Within r²SCAN+rVV10, a random alloy of CdSe0.375Te0.625 in P63mc is found to have an E_form of -0.6 eV per atom.

A random substitutional alloy of Ti2Al0.25Sn0.75C in P63/mmc, no. 194 was studied in r²SCAN, where its E_form equals -0.8 eV per atom.

PbNpO2(TeO3)2 in C2/m, no. 12 was studied in r²SCAN+rVV10, where its E_form equals -1.8 eV per atom.

Within r²SCAN, a random substitutional alloy of Cr1.5Ta1.5B4 in Immm, no. 71 is found to have an E_form of -0.5 eV per atom.

Within r²SCAN, a random substitutional alloy of ZnSi0.875Ge0.125N2 in Pna21, no. 33 is found to have an E_form of -0.9 eV per atom.

A random alloy of Cu2SiSe2.25S0.75 in Cc was studied in r²SCAN, where its E_form equals -0.4 eV per atom.

Within r²SCAN, a random alloy of Ti0.5Hf0.5B2 in P6/mmm is found to have an E_form of -1.1 eV per atom.

A random alloy of Cd0.938Ag0.062S in P63mc was studied in r²SCAN+rVV10, where its E_form equals -0.7 eV per atom.

BaSb2B4O12 in C2/c, no. 15 was studied in r²SCAN, where its E_form equals -2.4 eV per atom.

Within r²SCAN+U, a random substitutional alloy of Gd0.125Y0.875VO3 in Pnma, no. 62 is found to have an E_form of -3.3 eV per atom.

Within r²SCAN+U, K2NiF4-type Sr2CrO4 is found to have an E_form of -2.8 eV per atom.

Within r²SCAN, orthorhombic CaSnO3 is found to have an E_form of -2.5 eV per atom.

Within r²SCAN, beta-LaSc3(BO3)4 in R32, no. 155 is found to have an E_form of -3.3 eV per atom.

Within r²SCAN, a random substitutional alloy of Sc0.25Zr0.75Ir3B4 in P63/m, no. 176 is found to have an E_form of -0.6 eV per atom.

When MoO3 (Pnma) is measured, the formation enthalpy is -180 kcal/mol. MoO3 in Pna21, no. 33 was studied in r²SCAN, where its E_form equals -2.1 eV per atom.

Within r²SCAN+U, a random substitutional alloy of YV0.5Co0.5O3 in Pnma, no. 62 is found to have an E_form of -3.0 eV per atom.

Within r²SCAN, a random substitutional alloy of Mg0.875Zn0.125SiP2 in I-42d, no. 122 is found to have an E_form of -0.5 eV per atom.

A random substitutional alloy of SrNb0.25Ge0.75O3 in Pm-3m, no. 221 was studied in r²SCAN, where its E_form equals -2.6 eV per atom.

A random substitutional alloy of GaTe0.75Se0.25 in P63/mmc, no. 194 was studied in r²SCAN+rVV10, where its E_form equals -0.5 eV per atom.

A random substitutional alloy of AlP0.754As0.246 in F-43m, no. 216 was studied in r²SCAN, where its E_form equals -0.7 eV per atom.

A random substitutional alloy of Ru0.75Ti0.25O2 in P42/mnm, no. 136 was studied in r²SCAN, where its E_form equals -1.7 eV per atom.

MgRu2O8 in P1 was studied in r²SCAN+rVV10, where its E_form equals -1.1 eV per atom.

Within r²SCAN, a random substitutional alloy of V0.5Cr0.5B2 in P6/mmm, no. 191 is found to have an E_form of -0.6 eV per atom.

In the lab, ZnTe (zincblende, F-43m) shows a formation enthalpy of -120.5 kJ/mol (298 K). ZnTe in R-3m was studied in r²SCAN+rVV10, where its E_form equals -0.4 eV per atom.